At the DFT (r2SCAN) level, Ca$_2$MgS$_3$ (space group C2/m) shows a volume of 21 Å³/atom.